Calculated properties

trigonal germanium(IV) nitride (space group P31c, trigonal); HSE06; formation energy per atom -0.09 eV atom⁻¹ [measured: Ge3N4 (phase not stated): formation enthalpy = -15.1 kcal/mol (298 K)]
rhombohedral HNiOCl (space group R3m, rhombohedral); PBEsol; formation energy per atom -0.79 eV atom⁻¹
V2Al3 (space group P4/m), In substituting for Al (next to 6 Al and 6 V), 1 in 18; HSEsol; DOS near EF (about ±0.4 eV) 0.428 states/eV per atom
monoclinic In4Al2P2SbAs3 (space group Pm, monoclinic); r²SCAN; harmonic mean of the directional hole effective masses 0.134 m_e; median optical transition energy 4.144 eV; enthalpy of mixing ΔH_mix from the Pm end members In2AlPAs2 and In2AlPSb2 13.83 meV atom⁻¹
tetragonal LiZr3 (space group I4/mmm, tetragonal), neutral Vac_Li defect, calculated in a cell of 32 atoms; optB88-vdW; DOS near EF (about ±0.4 eV) 1.087 states/eV per atom
YAlN2 (space group P-4m2), Ge substituting for Al, 1 in 8; PBEsol; calculated widest band gap in the vicinity of the Fermi level 0.574 eV; calculated energy gap between occupied and unoccupied states 0.000 eV
tetragonal digallium pentatelluride(101) surface (space group I4/m, tetragonal), film 5.1 angstroms in thickness; rSCAN; EA 4.38 eV
D022 VPt3 (space group I4/mmm), Hf substituting for V, 1 in 9; PBEsol; DOS near EF (about ±0.4 eV) 0.924 states/eV per atom; spin polarization P close to the Fermi level 11.80 %; net magnetic moment of the simulation cell (spin only) 2.614 μ_B; maximum site-projected spin moment 0.454 μ_B